Simulation summary

Ta-V-Ru compound TaVRu2 [P4/mmm], (110) face, thickness t = 10.3 Å by rSCAN => density of states within about 0.2 eV of the Fermi level 0.959 states/eV per atom
scandium sulfide (ScS), thin film exposing the (001) face, ~8 Å thick by PBE => density of states within about 0.2 eV of the Fermi level 0.464 states/eV per atom
Mn-Bi compound MnBi [P6_3/mmc], (10-10) face, thickness t = 3.7 Å by PBEsol => density of states within about 0.2 eV of the Fermi level 0.501 states/eV per atom, largest spin moment on one atom 3.421 μB
tungsten molybdenum silicide (WMoSi4), thin film exposing the (010) face, ~8 Å thick ({001} of the parent tetragonal lattice), outermost Si replaced by As by PW91 (remark: doubtful) => density of states within about 0.2 eV of the Fermi level 0.780 states/eV per atom
hcp Ge [P6_3/mmc] by LDA => density of states within about 0.2 eV of the Fermi level 0.419 states/eV per atom, mean Fermi velocity 14.56 10⁵ m/s
NiFe, (110) film, about 9 Å thick ({100} on the underlying cubic axes) by LDA => density of states within about 0.2 eV of the Fermi level 0.957 states/eV per atom, spin polarisation near the Fermi level -36.46 %, largest spin moment on one atom 2.915 μB
Co-Ag-Sn compound CoAgSn2 [Pmn2_1] by PBE => density of states within about 0.2 eV of the Fermi level 0.574 states/eV per atom
W3Ge2Si4 [Fmm2], (010) face, thickness t = 20.6 Å by PBE => density of states within about 0.2 eV of the Fermi level 0.402 states/eV per atom
titanium nitride (TiN), (110) face, thickness t = 5.9 Å by PBE => density of states within about 0.2 eV of the Fermi level 0.489 states/eV per atom
gamma-TiAl, (110) face, thickness t = 10.0 Å by PBE => density of states within about 0.2 eV of the Fermi level 0.907 states/eV per atom
rock-salt ZrN, (001) face, thickness t = 6.9 Å by RPBE => density of states within about 0.2 eV of the Fermi level 0.314 states/eV per atom
L12 Fe3Pt, (111) face, thickness t = 8.5 Å by WC => density of states within about 0.2 eV of the Fermi level 1.234 states/eV per atom, spin polarisation near the Fermi level -55.23 %, largest spin moment on one atom 2.796 μB
dhcp Co [P63/mmc], (0001) surface, 6.0 Å film by LDA => density of states within about 0.2 eV of the Fermi level 1.217 states/eV per atom, spin polarisation near the Fermi level -71.67 %, largest spin moment on one atom 1.659 μB
Ba-Mg-Tl compound BaMg2Tl [Fm-3m], (110) face, thickness t = 10.8 Å by PBE+D3(BJ) (remark: doubtful) => density of states within about 0.2 eV of the Fermi level 0.627 states/eV per atom
Cu-Zn compound CuZn [R-3m] by r2SCAN => density of states within about 0.2 eV of the Fermi level 0.261 states/eV per atom, mean Fermi velocity 12.03 10⁵ m/s
eta carbide (Fe2C), (001) face, thickness t = 5.6 Å by PBE => density of states within about 0.2 eV of the Fermi level 0.822 states/eV per atom, spin polarisation near the Fermi level -62.03 %, largest spin moment on one atom 2.235 μB
Ti2CO [R-3m], (10-10) face, thickness t = 5.2 Å by PBEsol => density of states within about 0.2 eV of the Fermi level 0.610 states/eV per atom
calcium manganese cobalt phosphide (CaMnCoP2) [I-4m2], (100) face, thickness t = 3.8 Å by PBEsol (remark: doubtful) => density of states within about 0.2 eV of the Fermi level 1.260 states/eV per atom
AgCu2Sn [Pmn21] by PBE => density of states within about 0.2 eV of the Fermi level 0.284 states/eV per atom
Ir-Ni-Cu compound IrNi2Cu [Pmmm], (110) face, thickness t = 6.3 Å by PW91 => density of states within about 0.2 eV of the Fermi level 1.733 states/eV per atom
Co-Al compound CoAl6 [I4/mmm], (100) face, thickness t = 7.0 Å by optB88-vdW => density of states within about 0.2 eV of the Fermi level 0.595 states/eV per atom
fluorite-type PtAl2 [Fm-3m] by PBE => density of states within about 0.2 eV of the Fermi level 0.391 states/eV per atom, mean Fermi velocity 9.928 10⁵ m/s
rhodium platinum oxide (RhPtO4) [Cmmm] by PBEsol => density of states within about 0.2 eV of the Fermi level 0.653 states/eV per atom
Co-Cu compound Co3Cu2 [Immm], (001) face, thickness t = 18.2 Å by PBE => density of states within about 0.2 eV of the Fermi level 1.086 states/eV per atom, spin polarisation near the Fermi level -64.85 %, largest spin moment on one atom 1.761 μB
gray antimony (Sb), (10-11) face, thickness t = 14.4 Å by PBE => density of states within about 0.2 eV of the Fermi level 0.173 states/eV per atom
Mo-Ru-Ni compound MoRuNi [C2/m], (001) face, thickness t = 12.0 Å by PBEsol => density of states within about 0.2 eV of the Fermi level 1.087 states/eV per atom
Ba-Ca compound BaCa [Pm-3m], (110) face, thickness t = 19.6 Å by WC => density of states within about 0.2 eV of the Fermi level 1.351 states/eV per atom
Co-Al compound CoAl, thin film exposing the (110) face, around 10 angstroms thick, outermost aluminum swapped out for gallium by PBEsol => density of states within about 0.2 eV of the Fermi level 0.611 states/eV per atom, largest spin moment on one atom 0.001 μB
copper tin oxide (CuSnO2) [P4mm] by PBEsol (remark: doubtful) => density of states within about 0.2 eV of the Fermi level 0.463 states/eV per atom, mean Fermi velocity 3.119 10⁵ m/s
copper oxide (CuO) [P4_2/mmc], (101) face, thickness t = 7.6 Å by LDA+U => density of states within about 0.2 eV of the Fermi level 0.628 states/eV per atom
CoCuAl2 [P4/mmm], (110) surface, 12.2 Å film by PBEsol => density of states within about 0.2 eV of the Fermi level 0.493 states/eV per atom, spin polarisation near the Fermi level -12.68 %, largest spin moment on one atom 0.486 μB
Si2CGe [Pmn2_1], (110) face, thickness t = 9.2 Å by PBEsol => density of states within about 0.2 eV of the Fermi level 0.235 states/eV per atom